Simulation summary

formula	space group	case	functional	remark	result
gaseous TaF3Cl⁻	-	singlet, anion of: chlorotrifluorotantalum	ωB97X-D3(BJ)	-	Hirshfeld atomic charge of Ta 0.22 e; Hirshfeld partial charge on each fluorine atom -0.30 e; Hirshfeld atomic charge of Cl -0.34 e
yttrium-doped Hf0.5Zr0.5O2 in the polar Pca2_1 phase, Y on 6.25% of cation sites with compensating V_O on 1.56% of O sites	-	(111) epitaxial film, -1% biaxial strain, alloy modeled by one Hf15Zr15Y2O63 SQS	r²SCAN+rVV10	-	effective coordination number around Y 6.4; mean Y bond length 2.250 angstrom; effective coordination number around Hf 6.7; mean Hf bond length 2.125 angstrom; effective coordination number around Zr 6.6; mean Zr bond length 2.136 angstrom
amorphous indium gallium oxide with an atomic In:Ga ratio of 1:2	-	O atom (bonded to 2 In and 2 Ga at 1.86 to 2.33 Å), undefected host, quenched structure no. 1	HSE06 on r²SCAN geometries	such values missed their lab check; a learned potential made the glass	NQCC C_Q for ¹⁷O 3.10 MHz
clean (001)-oriented C54 TiSi2 surface	-	Si atom (bonded to 3 Cl and Si, and to Si of the surface) of intact adsorbed Si2Cl6, adsorption density 0.64 nm⁻²	PBEsol ΔSCF on r²SCAN+rVV10 geometries	not checked against measurements; the thin slab distorts; the surface is metastable, as it has a lower form; partly dissociated, with a bond stretched by over 18%; at best metastable, as a reacted form is lower; a bond of the surface opens	Si 2p3/2 core-electron binding energy shift (ΔCEBE) from Si attached to 3 Cl and another Si in an isolated Si2Cl6 molecule, with the adsorbate-free slab's work function added -3.94 eV
dissociation step *MoO(CH3)Cl → *MoOCl + *CH3 on the (110) facet of Mo	-	-	rev-vdW-DF2	this method puts whole depositions too far uphill	reaction energy with each species adsorbed separately -0.68 eV
gaseous GaH2(OMe)	-	name: dihydrido(methoxo)gallium	ωB97X-D3(BJ)	-	Hirshfeld atomic charge of Ga 0.49 e; Hirshfeld charge on each terminal H atom bonded to the central Ga -0.12 e; sum of Hirshfeld atomic charges over the OCH3 ligand -0.27 e
gaseous Ti(NMe2)4(AsH3)	-	-	PBE0-D3(BJ)	-	shortest centre–ligand Ti–N bond length 1.889 angstrom; longest center-to-ligand Ti-N distance 1.915 angstrom; Ti-As internuclear separation (center-ligand) 4.036 angstrom; intrinsic atomic orbital charge on the central Ti 1.32 e; net Bader charge on the Ti center 2.12 e
TaC	Fm-3m	Cu interstitial defect	RPBE on r²SCAN geometries	not checked against measurements	Cu defect formation energy (reference: elemental bulk Cu) 6.43 eV